DFT results

Compound & System & Method & Result \\
\hline
pristine Mo(100) after an uptake of 1.3 N atoms nm⁻² & recoil ejection of MoN from the surface, recoil of 8.047 eV along the outward normal given to the entire MoN group with the ligands it shares with neighbours, 9 Mo–Mo and 4 N–Mo bonds to the surface, Mo 0.60 Å beneath the top atom, cell area 0.79 nm², 0 K, one trajectory, leaving fragment counted as the kicked atoms and ligands that stayed on, excluding any that detached & r²SCAN molecular dynamics & kinetic energy of the departing fragment along the normal (at 15.04 fs) 6.28 eV; kinetic energy of the departing fragment along the normal (at 30.85 fs) 4.09 eV; kinetic energy of the departing fragment along the normal (at 53.29 fs) 2.49 eV; kinetic energy of the departing fragment along the normal (at 75.75 fs) 2.96 eV; kinetic energy of the departing fragment along the normal (at 101.01 fs) 1.30 eV; kinetic energy of the departing fragment along the normal (at 145.92 fs) 1.14 eV \\
monoclinic HfO$_2$(001) fluorinated with 7.6 bridging F per nm², then with O replaced by 2 F at a density of 0.9 per nm² & recoil ejection of HfF from the surface, outward-normal kick to the whole HfF group incl. shared ligands, 5 Hf-O, 1 Hf-F and 1 F-Hf bonds to the surface, Hf 2.23 Å below the highest atom, 1.06 nm² cell, 0 K, one trajectory, 27.05 eV recoil, departing fragment = kicked atoms plus ligands that stayed on them, minus any that broke away & r²SCAN molecular dynamics & kinetic energy of the departing fragment along the normal (at 217.55 fs) 3.52 eV; kinetic energy of the departing fragment along the normal (at 243.5 fs) 3.83 eV; kinetic energy of the departing fragment along the normal (at 268.82 fs) 4.09 eV \\